First-principles data

Q: What does r2SCAN meta-GGA give for Ti4NbCu3 [P4/mmm]?
A: The electronic density of states near the Fermi level (within about 0.2 eV) is 0.946 states/eV per atom, the DOS spin polarization near EF is 5.15 % and the max. atomic spin moment ms is 0.835 μB.

Task: estimate the r2SCAN meta-GGA result for Ti2TaIn [P4/mmm].
Answer: electronic density of states near the Fermi level (within about 0.2 eV) 0.900 states/eV per atom, mean carrier speed at the Fermi energy 3.420 10⁵ m/s, isotropic shear modulus μ (Hill approximation) 56.97 GPa, aggregate Young's modulus Y (VRH) 148.5 GPa, second-order elastic constant C11 168.1 GPa and second-order elastic constant C12 124.7 GPa

Task: estimate the HISS result for RhTeS2 [C2/m] (+2.4% biaxial strain parallel to (001)).
Answer: electronic density of states near the Fermi level (within about 0.2 eV) 0.260 states/eV per atom, mean carrier speed at the Fermi energy 6.864 10⁵ m/s, E_strain 14.67 meV atom⁻¹ and mean in-plane normal stress in the tension-positive convention 4.552 GPa

Task: estimate the HSE06 hybrid DFT result for ordered Ta0.5Nb0.5N [Pmma].
Answer: electronic density of states near the Fermi level (within about 0.2 eV) 0.122 states/eV per atom

Q: What does DFT-LDA give for Ti6C [P-31m] (cell parameters taken from Ti6N)?
A: The electronic density of states near the Fermi level (within about 0.2 eV) is 0.965 states/eV per atom.

Q: What does DFT-LDA give for TiSnS2Se2 [Pm] (at p = 6 GPa)?
A: The electronic density of states near the Fermi level (within about 0.2 eV) is 0.269 states/eV per atom.

Task: estimate the HSE06 hybrid DFT result for Au2ZnGa2 [P-3m1].
Answer: electronic density of states near the Fermi level (within about 0.2 eV) 0.139 states/eV per atom, isotropic shear modulus μ (Hill approximation) 37.62 GPa, aggregate Young's modulus Y (VRH) 100.2 GPa, second-order elastic constant C11 133.9 GPa, second-order elastic constant C12 67.26 GPa and second-order elastic constant C13 76.56 GPa

Q: What does DFT (PBEsol) give for NaInSi [P4/nmm] (on the lattice of NaAlSi)?
A: The electronic density of states near the Fermi level (within about 0.2 eV) is 0.232 states/eV per atom.

Task: estimate the PBEsol+D3(BJ) result for Tl3H2Cl [Immm] (at p = 1.5 GPa).
Answer: electronic density of states near the Fermi level (within about 0.2 eV) 0.231 states/eV per atom

Q: What does HSE06 hybrid DFT give for YScGa2N4 [P4/mmm] (on the lattice of YScIn2N4)?
A: The electronic density of states near the Fermi level (within about 0.2 eV) is 0.058 states/eV per atom.

Task: estimate the r2SCAN meta-GGA result for AuCu2Al [Pmmm].
Answer: electronic density of states near the Fermi level (within about 0.2 eV) 0.300 states/eV per atom, mean carrier speed at the Fermi energy 9.728 10⁵ m/s, polarization-averaged intraband plasma energy 8.046 eV and directionally averaged resistivity–mean free path product 8.425 10⁻¹⁶ Ω m²

Task: estimate the r2SCAN meta-GGA result for Ti2PdAg [P4/mmm] (remark: doubtful).
Answer: electronic density of states near the Fermi level (within about 0.2 eV) 1.192 states/eV per atom

Task: estimate the DFT (PBEsol) result for CaAg2Ge2 [I4/mmm] (+2% uniaxial strain along [110]).
Answer: electronic density of states near the Fermi level (within about 0.2 eV) 0.290 states/eV per atom, E_strain 1.263 meV atom⁻¹ and uniaxial normal stress (compression negative) 1.015 GPa

Q: What does PBEsol+SOC give for FeTaF6 [Fm-3m]?
A: The electronic density of states near the Fermi level (within about 0.2 eV) is 0.615 states/eV per atom, the max. atomic spin moment ms is 3.436 μB and the maximum absolute local orbital moment is 0.153 μB.

Q: What does DFT (PBEsol) give for MnP-type NiSi [Pnma] (+1.5% biaxial strain in the (001) plane)?
A: The electronic density of states near the Fermi level (within about 0.2 eV) is 0.242 states/eV per atom, the E_strain is 4.929 meV atom⁻¹ and the mean in-plane normal stress in the tension-positive convention is 4.420 GPa.

Q: What does HISS give for NbV3C4 [Pmmm]?
A: The electronic density of states near the Fermi level (within about 0.2 eV) is 0.360 states/eV per atom.